1. glassy Ga2O3, Ga atom (bonded to 4 O at 1.78 to 1.87 Å), pristine, quenched model 4: r²SCAN with semicore states (remark: such values missed their lab check; a learned potential made the glass) NQCC C_Q for Ga-71 -20.8 MHz
2. amorphous InGaZnO4 with a low mass density of 4.75 g cm⁻³, Ga atom (bonded to 4 O; 3.66 Å from the defect) at interstitial H (charge +1; as a hydroxyl; nearest metals Ga at 2.5 Å, In at 2.8 Å, In at 2.9 Å, In at 3.0 Å and In at 3.0 Å): LAK on r²SCAN geometries (remark: such values missed their lab check; a learned potential made the glass; includes a lasting rearrangement of the glass) NQCC C_Q for Ga-71 21.6 MHz
3. a-InGaZnO (In:Ga:Zn = 1:3:2), Ga atom (bonded to 4 O; 3.44 Å from the defect) at an O vacancy holding one H (charge -1; as H on metal; the missing O was bonded to 1 In, 1 Ga and 1 Zn; nearest metals Zn at 1.8 Å, In at 2.3 Å, Ga at 2.8 Å, Zn at 3.2 Å and Ga at 3.5 Å): r²SCAN (remark: such values missed their lab check; a learned potential made the glass; metals trap two of the electrons, and in HSE06 such forms are almost never as stable as charge +1; includes a lasting rearrangement of the glass; the sign means little, as η is near 1) NQCC C_Q for Ga-71 6.0 MHz, asymmetry parameter of the nuclear quadrupole interaction 0.90